First-principles data

[EV93] Cs3TaS2Se2 (space group Fmm2) (remark: doubtful): hole effective mass mh* harmonically averaged over directions = 2.434 m_e
[DFT-PBEsol] monoclinic Na₂In₃Br₂Cl₃ (space group No. 8) (remark: doubtful): hole effective mass mh* harmonically averaged over directions = 1.686 m_e
[DFT-PBEsol] rhombohedral Zr₂Pt₂PbSi (zirconium platinum lead silicide) (space group No. 160): hole effective mass mh* harmonically averaged over directions = 0.453 m_e, Hill-averaged shear modulus GH = 62.73 GPa, isotropic Young's modulus in the Voigt–Reuss–Hill (VRH) scheme = 165.0 GPa, elastic modulus C11 = 237.4 GPa, elastic modulus C12 = 109.5 GPa
[DFT-PBEsol] monoclinic SrSnHgO₂Cl₂ (space group No. 8): hole effective mass mh* harmonically averaged over directions = 2.075 m_e, Hill-averaged shear modulus GH = 15.08 GPa, isotropic Young's modulus in the Voigt–Reuss–Hill (VRH) scheme = 40.08 GPa, Poisson's ratio (Hill) = 0.329, longitudinal wave velocity of the polycrystalline aggregate = 3.193 km s⁻¹
[hybrid DFT (HSE06)] Ge2SO3 (space group Cm): hole effective mass mh* harmonically averaged over directions = 0.477 m_e
[DFT-PBEsol] monoclinic NaHgI₃ (sodium mercury iodide) (space group No. 12): hole effective mass mh* harmonically averaged over directions = 0.549 m_e, Hill-averaged shear modulus GH = 3.10 GPa, isotropic Young's modulus in the Voigt–Reuss–Hill (VRH) scheme = 8.57 GPa, Poisson's ratio (Hill) = 0.385, longitudinal wave velocity of the polycrystalline aggregate = 1.796 km s⁻¹, vt (polycrystal) = 0.778 km s⁻¹
[HSE03] monoclinic ordered In₀.₈Al₀.₂Sb₀.₆P₀.₄ (space group No. 8): hole effective mass mh* harmonically averaged over directions = 0.108 m_e, mixing energy relative to In₄AlSb₅ and In₄AlP₅ in the Imm2 structure = 36.23 meV/atom
[DFT-PBEsol] hexagonal lanthanum lutetium oxide (space group No. 187): hole effective mass mh* harmonically averaged over directions = 1.742 m_e, Hill-averaged shear modulus GH = 39.26 GPa, isotropic Young's modulus in the Voigt–Reuss–Hill (VRH) scheme = 105.3 GPa, elastic modulus C11 = 144.7 GPa, elastic modulus C12 = 94.71 GPa
[r2SCAN+SOC] monoclinic ordered Cs₁.₅Rb₀.₅CuP (space group No. 6): hole effective mass mh* harmonically averaged over directions = 1.027 m_e
[DFT (r2SCAN)] orthorhombic ordered Cd₀.₆Mg₀.₄S₀.₂Te₀.₈ (space group No. 44): hole effective mass mh* harmonically averaged over directions = 0.408 m_e
[DFT (r2SCAN)] tetragonal LaInAl₂N₄ (lanthanum indium aluminum nitride) (space group No. 82) (remark: doubtful): hole effective mass mh* harmonically averaged over directions = 1.458 m_e
[AM05] triclinic ordered LiCdBr₀.₅Cl₂.₅ (space group No. 1): hole effective mass mh* harmonically averaged over directions = 1.957 m_e